a two-atom system of uncharged Ti and Y in free space (state: lowest found, energy reference: free atoms) was studied in scalar-relativistic Hartree-Fock (remark: not checked against measurements), where its interatomic potential at 0.25 Å equals 9056.2 eV, its interatomic potential at 0.3 Å equals 5983.0 eV, its interatomic potential at 0.35 Å equals 4114.7 eV, its interatomic potential at 0.4 Å equals 2825.4 eV, its interatomic potential at 0.45 Å equals 2012.3 eV and its interatomic potential at 0.5 Å equals 1483.8 eV.
Within r2SCAN on HSE06 geometries, a pair made of a Sn-for-Ga substitution and interstitial F in monoclinic indium gallium zinc oxide (InGaZnO4) [P2/m] (Ga and Zn ordered in rows, charge +1, spin 1/2, about Cs symmetry, nucleus: Ga with 5 O at 1.90 to 2.01 Å, 2.01 Å from the atom with the most spin) (remark: the sign means little, as η is near 1) is found to have a CQ(⁶⁹Ga) of 9.33 MHz.
an O vacancy with added H near the interface of amorphous Al2O3 on amorphous InGa3Zn2O8 (1.1 Å into the amorphous InGa3Zn2O8 from interface 1) was studied in TASK (remark: one site in one model; a metastable level in HSE06; the passivant doesn't stay bonded at the defect; includes a wider rearrangement of the stack; the same calculation in HSE06 missed its lab check), where its +2/+1 trap level above the valence band edge of amorphous InGa3Zn2O8 equals 1.17 eV.
Within hybrid DFT (HSE06), Ge on Al's site next to interstitial H in alpha-Al2O3 [R-3c] (in its lowest form at each charge) (remark: the supercell may bias an open shell's anisotropy; not checked against measurements) is found to have a shift of the defect formation energy on -1.5% hydrostatic volume change, q = -1, Fermi level pinned at the valence band maximum of 297 meV, a shift of the defect formation energy on +1.5% hydrostatic volume change, q = -1, Fermi level pinned at the valence band maximum of -293 meV, a formation enthalpy change of the defect in charge state -1 with -2% equibiaxial strain in the (001) plane, Fermi energy at the valence-band edge of 716 meV, a formation enthalpy change of the defect in charge state -1 with +2% equibiaxial strain in the (001) plane, Fermi energy at the valence-band edge of -912 meV, a ΔE^f (q = -1, EF = Ev, σ ∥ [100], ε = -1%) of 121 meV and a ΔE^f (q = -1, EF = Ev, σ ∥ [100], ε = +1%) of -164 meV.